compound & symmetry & system & method & computed smallest direct gap [eV] \\
\hline
Pb₂BiNbO₆ & Amm2 & on the lattice of Ba2BiNbO6 & r²SCAN+rVV10 & 1.973 \\
YAlO₃ & R-3c & - & DFT (PBE) & 5.165 \\
BeBr₂ & Ibam & -1.5% uniaxial strain along [001] & HSE06@PBE & 6.665 \\
BaBiO₂Br & I4mm & - & DFT (PBE) & 2.368 \\
InSc₂N₃ & I4/mmm & on the lattice of YSc2N3 & PBE0 & 2.438 \\
ordered MoSe₀.₅Te₁.₅ & P-6m2 & - & PBE0@PBE & 1.620 \\
ordered Hf₀.₅Zr₀.₅S₀.₇₅Se₁.₂₅ & P3m1 & +3% biaxial strain in the (0001) plane, other dimensions held & r2SCAN meta-GGA & 1.349 \\
ordered Ge₁.₅Si₁.₅N₄ & P3 & - & optB88-vdW & 3.515 \\